{"compound": "KInTe2", "space_group": "I-4m2", "method": "HSE", "calculated band gap [eV]": 1.4}
{"compound": "monoclinic Ag₂Cd(CN)₄", "space_group": "C2/m", "method": "r²SCAN", "volume [Å³ per atom]": 18}